| compound | system | functional | Wiberg bond index of the Al–O bond to the leaving group |
|---|---|---|---|
| TS of H$_3$O⁺-assisted aqueous acid hydrolysis of the Al–O bond in the AlF$_2$(H$_2$O)–OAl(OH)$_2$(H$_2$O) cluster model of Al$_2$O$_3$ | 3 further explicit waters, etchant at 1 mol/L, hydrolysis; at this point: Al-O breaks | ωB97M-V/SMD//B3LYP-D4 | 0.07 |